DFT results

Task: estimate the r2SCAN+D3(BJ) result for a substitutional Sb impurity at the Se site (Sb_Se) (site 4 of 5) in trigonal Zr2Pt3Se10 (P-3m1) (1 out of 30).
Answer: a 3.745 Å, cell parameter along the c axis 27.95 Å, average of the 3 shortest interatomic distances from the doping site 2.899 Å and relative variation of the volume per atom -0.993 %

Task: estimate the r2SCAN+rVV10 result for trigonal WMo2VTe8 (P3m1).
Answer: a 3.556 Å and cell parameter along the c axis 28.27 Å

Task: estimate the r²SCAN result for In5N3P2 (R3m).
Answer: a 3.767 Å and cell parameter along the c axis 47.03 Å

Q: What does r²SCAN give for Ru substituting for Ga (site 2 of 3) in In5Ga3P4As4 (Cm) (1 in 6)?
A: The a is 26.95 Å, the b-axis length is 4.133 Å, the cell parameter along the c axis is 7.159 Å, the average of the 4 shortest interatomic distances from the doping site is 2.370 Å and the relative variation of the volume per atom is -0.466 %.

Q: What does r²SCAN give for a substitutional Sb impurity at the Nb site (Sb_Nb) (next to 4 C and 2 N) in monoclinic Ti3NbC2N2 (Pm) (1 out of 4)?
A: The a is 6.148 Å, the b-axis length is 4.338 Å, the cell parameter along the c axis is 6.873 Å, the average of the 6 shortest interatomic distances from the doping site is 2.182 Å and the relative variation of the volume per atom is 1.217 %.

Q: What does r²SCAN give for a substitutional Te impurity at the S site (Te_S) (site 4 of 5) in trigonal ordered Hg0.25Zn0.75S0.625Se0.375 (P3m1) (1 out of 15)?
A: The a is 3.966 Å, the cell parameter along the c axis is 26.52 Å, the average of the 4 shortest interatomic distances from the doping site is 2.605 Å and the relative variation of the volume per atom is 1.642 %.

Q: What does PBEsol give for a substitutional P impurity at the Se site (P_Se) (site 1 of 2) in triclinic Pb7S3Se2Te2 (P1) (1 out of 4)?
A: The a is 4.289 Å, the b-axis length is 9.602 Å, the cell parameter along the c axis is 10.64 Å, the average of the 6 shortest interatomic distances from the doping site is 2.910 Å and the relative variation of the volume per atom is -1.231 %.

Task: estimate the r²SCAN result for a substitutional Tl impurity at the In site (Tl_In) (11-fold site) in trigonal Pt2In3 (P-3m1) (1 out of 18).
Answer: a 4.572 Å, cell parameter along the c axis 5.583 Å, average of the 11 shortest interatomic distances from the doping site 3.063 Å and relative variation of the volume per atom 0.495 %

Q: What does HSE06 give for orthorhombic Pb2CdS3 (Cmcm)?
A: The a is 5.887 Å, the b-axis length is 17.08 Å, the cell parameter along the c axis is 5.902 Å, the density is 6.971 g cm⁻³, the ⟨dNN⟩ is 2.701 Å and the separation of the closest pair of atoms is 2.581 Å.

Task: estimate the r²SCAN result for a substitutional Sb impurity at the Se site (Sb_Se) (next to 3 Cd and 1 Mg) in tetragonal ordered Mg0.125Cd0.75Zn0.125Se (I-4m2) (1 out of 16) (remark: doubtful: the k-mesh, or the interpolation on it, may be too coarse).
Answer: a 8.556 Å and cell parameter along the c axis 12.28 Å

Task: estimate the r²SCAN result for rhombohedral Al2B5N7 (R3m).
Answer: a 2.721 Å and cell parameter along the c axis 46.86 Å

Q: What does HSE06 give for tetragonal Pb2OPo (P4/nmm)?
A: The a is 4.792 Å, the cell parameter along the c axis is 9.762 Å, the density is 9.473 g cm⁻³, the ⟨dNN⟩ is 2.612 Å and the ⟨dNN⟩ for Pb is 2.399 Å.

Q: What does r²SCAN give for tetragonal TiCo4Al5 (P4/mmm)?
A: The a is 2.812 Å and the cell parameter along the c axis is 15.43 Å.

Task: estimate the PBEsol result for a film, in (001) orientation, of Ca2CdO3 (roughly 10 Å in thickness, corresponding to a {110} face of the cubic parent).
Answer: a 3.363 Å, b-axis length 4.745 Å, ⟨dNN⟩ 2.274 Å and thickness excluding van der Waals radii 8.205 Å

Task: estimate the r²SCAN result for orthorhombic Ta5Mo3 (Pmm2).
Answer: a 3.215 Å, b-axis length 6.452 Å and cell parameter along the c axis 6.561 Å

Q: What does r²SCAN give for a substitutional Ge impurity at the As site (Ge_As) (next to 3 Al and 1 In) in rhombohedral ordered In0.5Al0.5P0.75As0.25 (R3m) (1 out of 6)?
A: The a is 4.049 Å, the cell parameter along the c axis is 80.03 Å, the average of the 4 shortest interatomic distances from the doping site is 2.492 Å and the relative variation of the volume per atom is 0.106 %.

Q: What does r²SCAN give for Zr4NbC5 (I4/mmm)?
A: The a is 3.299 Å and the cell parameter along the c axis is 23.28 Å.

Task: estimate the r²SCAN result for a substitutional Ag impurity at the In site (Ag_In) in tetragonal CdIn2O4 (I41/amd) (1 out of 8).
Answer: a 6.521 Å, cell parameter along the c axis 9.214 Å, average of the 6 shortest interatomic distances from the doping site 2.208 Å and relative variation of the volume per atom -0.167 %

Q: What does r²SCAN give for a substitutional B impurity at the Si site (B_Si) in tetragonal Cu2MnSiSe4 (I-42m) (1 out of 4)?
A: The a is 5.589 Å, the cell parameter along the c axis is 10.80 Å, the average of the 4 shortest interatomic distances from the doping site is 2.092 Å and the relative variation of the volume per atom is -2.565 %.

Q: What does r²SCAN give for a substitutional In impurity at the Si site (In_Si) (site 3 of 4) in monoclinic Ir3RhSi4 (Pm) (1 out of 16)?
A: The a is 5.600 Å, the b-axis length is 3.216 Å, the cell parameter along the c axis is 6.333 Å, the average of the 8 shortest interatomic distances from the doping site is 2.701 Å and the relative variation of the volume per atom is 1.897 %.

Q: What does r²SCAN give for Pb substituting for Zr in SrZrO3 (Pnma) (1 in 8)?
A: The a is 5.855 Å, the b-axis length is 8.226 Å, the cell parameter along the c axis is 5.803 Å, the average of the 6 shortest interatomic distances from the doping site is 2.157 Å and the relative variation of the volume per atom is 0.642 %.

Task: estimate the r²SCAN result for Pb substituting for Al in NiAs-type AlAs (P63/mmc) (1 in 18).
Answer: a 3.782 Å, cell parameter along the c axis 6.001 Å, average of the 6 shortest interatomic distances from the doping site 2.802 Å and relative variation of the volume per atom 2.825 %

Task: estimate the r²SCAN result for tetragonal ScBiSe (P4/nmm).
Answer: a 3.888 Å, cell parameter along the c axis 10.20 Å, density 7.176 g cm⁻³, ⟨dNN⟩ 2.831 Å and separation of the closest pair of atoms 2.701 Å

Task: estimate the r²SCAN result for SrLa4Se5 (I4/mmm).
Answer: a 4.328 Å, cell parameter along the c axis 30.75 Å, density 5.984 g cm⁻³, ⟨dNN⟩ 3.045 Å and separation of the closest pair of atoms 3.030 Å